1. rutile GeO2 (space group P42/mnm), nearest-neighbor N(O)–Ga(Ge) pair: HSE06 (-/2-) level relative to the valence band maximum 2.91 eV, (-/2-) level's depth below the conduction band minimum 0.83 eV
2. Sr3Ga4O9 (space group P-1), O(i): r2SCAN with HSE06 band edges (remark: further charges may be stable) (+/0) level relative to the valence band maximum 1.14 eV, (+/0) level's depth below the conduction band minimum 3.50 eV, (0/2-) level relative to the valence band maximum 2.62 eV, (0/2-) level's depth below the conduction band minimum 2.02 eV
3. Pb2SmAl3O8 (space group Pn-3m), V(O), on the 8e position, fractional coordinates 0.14, 0.14, 0.14: DD-RSH-CAM (remark: The perfect crystal gains by a distortion that a defect or a carrier set off in another calculation, so it is probably unstable at 0 K, and these numbers are for the undistorted form; 4f levels left out) (-/2-) level relative to the valence band maximum 4.94 eV, (-/2-) level's depth below the conduction band minimum 0.32 eV
4. alpha-Al2O3, nearest-neighbor Zn(Al)–Ge(Al) pair: PBE0 (remark: some electrons of Ge_Al–Zn_Al(-4) may be the host's own; Ge_Al–Zn_Al(-4) may not be converged) (2-/4-) level relative to the valence band maximum 8.45 eV
5. Zn2Sn2AsP3 (space group C2), As vacancy: HSE06 (+/0) level relative to the valence band maximum 0.61 eV, (+/0) level's depth below the conduction band minimum 0.78 eV, (0/-) level relative to the valence band maximum 0.88 eV, (0/-) level's depth below the conduction band minimum 0.51 eV
6. In3AlO6 (space group R-3), interstitial H: HSE06 (+/0) level relative to the valence band maximum 3.31 eV, (+/0) level's depth below the conduction band minimum 0.03 eV
7. KMgP3O9 (space group P-6c2), interstitial H: DD-RSH-CAM (+/-) level relative to the valence band maximum 6.18 eV, (+/-) level's depth below the conduction band minimum 3.94 eV
8. Rb2NaHoF6 (space group I4/m), Na(Rb): r2SCAN with HSE06 band edges (remark: 4f levels left out) (+/0) level relative to the valence band maximum 2.12 eV, (+/0) level's depth below the conduction band minimum 6.77 eV, (0/-) level relative to the valence band maximum 8.57 eV, (0/-) level's depth below the conduction band minimum 0.32 eV
9. Ga2GeTe (space group I-42d), V(Te): r2SCAN+rVV10 with HSE06 band edges (2+/0) level relative to the valence band maximum 0.16 eV, (2+/0) level's depth below the conduction band minimum 0.97 eV
10. SrGaAlS4 (space group P4/nbm), N on S's site: HSE06 (0/-) level relative to the valence band maximum 1.42 eV, (0/-) level's depth below the conduction band minimum 2.33 eV
11. sulvanite Cu3NbTe4 (space group P-43m), Nb vacancy: HSE06 (remark: further charges may be stable) (+/0) level relative to the valence band maximum 0.07 eV, (+/0) level's depth below the conduction band minimum 1.45 eV, (0/-) level relative to the valence band maximum 0.57 eV, (0/-) level's depth below the conduction band minimum 0.95 eV, (-/2-) level relative to the valence band maximum 0.99 eV, (-/2-) level's depth below the conduction band minimum 0.53 eV
12. Y3Al5O12 garnet, Cr(Al), Wyckoff position 16a (0, 0, 0): DD-RSH-CAM (2+/+) level relative to the valence band maximum 0.17 eV, (2+/+) level's depth below the conduction band minimum 7.97 eV, (+/0) level relative to the valence band maximum 1.97 eV, (+/0) level's depth below the conduction band minimum 6.18 eV, (0/-) level relative to the valence band maximum 6.73 eV, (0/-) level's depth below the conduction band minimum 1.41 eV